Computed values

Formula; System; Method; Remark; Result
perovskite SrHfO3 with 2 N for O and 1 O vacancy in 8 formula units; lowest arrangement found, stress-free, space group P1, pseudocubic axes a ≤ b ≤ c; LDA; "not checked against measurements; includes local shifts around the defects"; "site-averaged Hf polar displacement δ_a 0.009 Å; site-averaged Hf polar displacement δ_b 0.005 Å; avg. Hf polar shift ∥ c 0.014 Å; ionic polarization P_ion (nominal charges) 4.0 μC/cm2"
perovskite SrHfO3 with 2 Ta substituting for Hf and 1 Sr vacancy per 8 formula units; most stable configuration found, fully relaxed, P1 symmetry, pseudocubic a ≤ b ≤ c; PBEsol; "not checked against measurements; includes local shifts around the defects"; "site-averaged Hf polar displacement δ_a 0.003 Å; site-averaged Hf polar displacement δ_b 0.006 Å; avg. Hf polar shift ∥ c 0.019 Å"
SrHfO3-based perovskite alloy with 1 Ta on the Hf sublattice and 1 N on the O sublattice per 8 formula units; most stable configuration found, fully relaxed, P1 symmetry, pseudocubic a ≤ b ≤ c; r²SCAN+rVV10; "not checked against measurements; includes local shifts around the defects"; "site-averaged Hf polar displacement δ_a 0.003 Å; site-averaged Hf polar displacement δ_b 0.002 Å; avg. Hf polar shift ∥ c 0.007 Å"
perovskite SrHfO3 with 1 Sr substituting for Hf and 1 O vacancy per 8 formula units; most stable configuration found, fully relaxed, P1 symmetry, pseudocubic a ≤ b ≤ c; LDA; "not checked against measurements; includes local shifts around the defects"; "site-averaged Hf polar displacement δ_a 0.057 Å; site-averaged Hf polar displacement δ_b 0.017 Å; avg. Hf polar shift ∥ c 0.034 Å; ionic polarization P_ion (nominal charges) 12.2 μC/cm2"
perovskite SrHfO3 with 1 Al substituting for Hf and 1 H interstitial per 8 formula units; most stable configuration found, fully relaxed, P1 symmetry, pseudocubic a ≤ b ≤ c; LDA; "not checked against measurements; includes local shifts around the defects"; "site-averaged Hf polar displacement δ_a 0.005 Å; site-averaged Hf polar displacement δ_b 0.002 Å; avg. Hf polar shift ∥ c 0.005 Å"
Hf-substituted SrHfO3 perovskite (1 Hf replacing Sr, 1 Sr vacancy, 8-f.u. cell); lowest arrangement found, stress-free, space group Pmm2, pseudocubic axes a ≤ b ≤ c; PBEsol; "not checked against measurements; includes local shifts around the defects"; "site-averaged Hf polar displacement δ_a 0.000 Å; site-averaged Hf polar displacement δ_b 0.000 Å; avg. Hf polar shift ∥ c 0.096 Å; ionic polarization P_ion (nominal charges) 11.6 μC/cm2"
perovskite SrHfO3 with 2 Nb for Hf and 1 Sr vacancy in 8 formula units; lowest arrangement found, stress-free, space group P1, pseudocubic axes a ≤ b ≤ c; PBEsol; "not checked against measurements; includes local shifts around the defects"; "site-averaged Hf polar displacement δ_a 0.005 Å; site-averaged Hf polar displacement δ_b 0.006 Å; avg. Hf polar shift ∥ c 0.022 Å"
SrHfO3 (perovskite, 8 f.u. cell, 4 Ba in place of Sr); zero-stress SQS, single configuration, sp. gr. Pmm2, pseudocubic c ≥ b ≥ a; r²SCAN+rVV10; "not checked against measurements; includes local shifts around the defects"; "site-averaged Hf polar displacement δ_a 0.000 Å; site-averaged Hf polar displacement δ_b 0.000 Å; avg. Hf polar shift ∥ c 0.002 Å; ionic polarization P_ion (nominal charges) 0.5 μC/cm2"
Ruddlesden-Popper-type Ca3Hf2O7; SG Cmc21, stress = 0, ideal RP axes a ≤ b; LDA; not checked against measurements; "site-averaged Hf polar displacement δ_a 0.039 Å; site-averaged Hf polar displacement δ_b 0.039 Å; avg. Hf polar shift ∥ c 0.000 Å; ionic polarization P_ion (nominal charges) 15.1 μC/cm2"